Simulation summary

According to LAK on r²SCAN geometries, an O atom (bonded to 1 In, 1 Ga and 2 Zn; 2.96 Å from the defect) at an O vacancy holding one H (charge +1; as H on metal; the missing O was bonded to 1 Ga and 2 Zn; nearest metals Zn at 1.7 Å, Zn at 1.8 Å, Ga at 2.6 Å, Zn at 3.1 Å and Ga at 3.2 Å) in amorphous 1:1:2 indium-gallium-zinc oxide (remark: such values missed their lab check; a learned potential made the glass) has a quadrupole coupling C_Q of ¹⁷O of 2.97 MHz.